Computed values

rhombohedral CsLi₂BiBr₆(112̄0) surface (space group R3̄), slab thickness = 3.5 Å
functional: DFT (PBEsol)
ionization potential: 6.46 eV

monoclinic AgSbS₂(010) surface (space group P2/c), slab thickness = 11.4 Å
functional: MS1
ionization potential: 4.60 eV

monoclinic Sc₂Ge₂Se₅(010) surface (space group Cm), slab thickness = 8.2 Å
functional: DFT-LDA
ionization potential: 5.23 eV

Mo₄S₅Se₂Te, neutral Se vacancy (VSe) (site 2 of 2) in a sheet, 36 atoms/cell
functional: DFT-LDA
remark: doubtful
ionization potential: 5.34 eV